DFT results

[r²SCAN+rVV10] NbP(110) surface in I41md, tetragonal, 7.0 Å thick film (remark: doubtful: it includes the strain energy of another functional's geometry): γ_surf = 2.50 J/m2
[DFT (LDA)] HfSiC2(11-20) surface in R3m, rhombohedral, 8.2 Å thick film (remark: doubtful: it includes the strain energy of another functional's geometry): γ_surf = 1.95 J/m2
[DFT-r2SCAN] BiSbSe3(100) surface in Pnma, orthorhombic, 11.6 Å thick film (remark: doubtful: it includes the strain energy of another functional's geometry): γ_surf = 0.09 J/m2
[EAM (force field)] Al3AuCo(11-20) surface in P3m1, trigonal, 4.1 Å thick film: γ_surf = 0.98 J/m2